Simulation summary

When chalcopyrite copper aluminum selenide (I-42d) is calculated with a calculation of effective masses (r²SCAN on HSE06's structure, without spin-orbit coupling), the mean hole effective mass mh* is 1.07 m₀, the electron density-of-states effective mass is 0.16 m₀, the effective electron mass mn* in the direction of lowest mass is 0.16 m₀, the m*e along the heaviest axis is 0.17 m₀, the CB to CB+1 separation ΔE at the CBM k-point is 0.65 eV and the valence-band DOS effective mass is 1.10 m₀.
When rhombohedral InMg₂SbO₆ (R3) is calculated with r²SCAN, averaged at 300 K, the mean hole effective mass mh* is 4.04 m₀.
When monoclinic MgSbS₂Br (C2/m) is calculated with r²SCAN, averaged at 300 K, the mean hole effective mass mh* is 2.28 m₀.
When tetragonal AuFeSe₂ (I-42d) is calculated with r²SCAN, averaged at 300 K, the mean hole effective mass mh* is 0.68 m₀.
When rhombohedral BiLiS₂ (R-3m) is calculated with r²SCAN, averaged at 300 K, the mean hole effective mass mh* is 1.03 m₀.
We ran r²SCAN, averaged at 300 K on Li2SrTa2O7 (I4/mmm) and found that its mean hole effective mass mh* is 2.55 m₀.
We ran r²SCAN, averaged at 300 K on ellisite (Tl₃AsS₃) (R3m) and found that its mean hole effective mass mh* is 1.08 m₀.
When orthorhombic MgNaAs (Pnma) is calculated with a calculation of effective masses (r²SCAN on HSE06+D3's structure, without spin-orbit coupling), the mean hole effective mass mh* is 0.73 m₀, the electron density-of-states effective mass is 0.15 m₀, the effective electron mass mn* in the direction of lowest mass is 0.15 m₀, the m*e along the heaviest axis is 0.16 m₀, the CB to CB+1 separation ΔE at the CBM k-point is 0.56 eV and the valence-band DOS effective mass is 1.46 m₀.
When monoclinic Cd₅Te₄Cl₂ (C2/c) is calculated with r²SCAN+rVV10, averaged at 300 K, the mean hole effective mass mh* is 0.80 m₀.
We ran r²SCAN+rVV10, averaged at 300 K on monoclinic ZrHfSe₂S₄ (Pm) and found that its mean hole effective mass mh* is 1.61 m₀.
When monoclinic Ti₂Tl₂O₅ (C2/m) is calculated with r²SCAN, averaged at 300 K, the mean hole effective mass mh* is 1.86 m₀.
We ran r²SCAN+D4, averaged at 300 K on β-copper tetraiodomercurate and found that its mean hole effective mass mh* is 1.10 m₀.
We ran r²SCAN, averaged at 300 K on tetragonal FeLiSe₂ (I-42d) and found that its mean hole effective mass mh* is 1.09 m₀.
When VO(AsO4) (P4/n) is calculated with r²SCAN+rVV10, averaged at 300 K, the mean hole effective mass mh* is 4.70 m₀.
We ran r²SCAN+rVV10, averaged at 300 K on ilmenite-type MnNiO₃ and found that its mean hole effective mass mh* is 7.03 m₀.
We ran a calculation of effective masses (r²SCAN on HSE06+D3's structure, without spin-orbit coupling) on GaSeCl (P63mc) and found that its mean hole effective mass mh* is 1.30 m₀, its electron density-of-states effective mass is 0.23 m₀, its effective electron mass mn* in the direction of lowest mass is 0.16 m₀, its m*e along the heaviest axis is 0.53 m₀, its CB to CB+1 separation ΔE at the CBM k-point is 0.56 eV and its valence-band DOS effective mass is 2.32 m₀.
When Ba2Ag2Te3 (R-3m) is calculated with r²SCAN+rVV10, averaged at 300 K, the mean hole effective mass mh* is 0.56 m₀.
We ran r²SCAN, averaged at 300 K on Al2CO (Pmc21) and found that its mean hole effective mass mh* is 0.80 m₀.
We ran r²SCAN+rVV10, averaged at 300 K on orthorhombic CdNaAs (Pnma) and found that its mean hole effective mass mh* is 0.63 m₀.
We ran r²SCAN+rVV10, averaged at 300 K on KSnAs (P63mc) and found that its mean hole effective mass mh* is 0.41 m₀.
When cubic PbBa₃S₄ (Pm-3m) is calculated with a calculation of effective masses (r²SCAN on HSE06's structure, without spin-orbit coupling), the mean hole effective mass mh* is 0.32 m₀, the electron density-of-states effective mass is 0.938 m₀, the effective electron mass mn* in the direction of lowest mass is 0.264 m₀, the m*e along the heaviest axis is 0.264 m₀, the CB to CB+1 separation ΔE at the CBM k-point is 0.00 eV and the valence-band DOS effective mass is 0.292 m₀.
We ran r²SCAN+rVV10, averaged at 300 K on triclinic In₂CdTe₃Se (P1) and found that its mean hole effective mass mh* is 0.59 m₀.
We ran a calculation of effective masses (r²SCAN on HSE06+D3's structure, without spin-orbit coupling) on orthorhombic CuSi₂P₃ (Cmc2₁) and found that its mean hole effective mass mh* is 0.69 m₀, its electron density-of-states effective mass is 1.37 m₀, its effective electron mass mn* in the direction of lowest mass is 0.36 m₀, its m*e along the heaviest axis is 0.44 m₀, its CB to CB+1 separation ΔE at the CBM k-point is 0.04 eV and its valence-band DOS effective mass is 1.26 m₀.
When triclinic Ga₂IBr (P-1) is calculated with r²SCAN+D4, averaged at 300 K, the mean hole effective mass mh* is 0.22 m₀.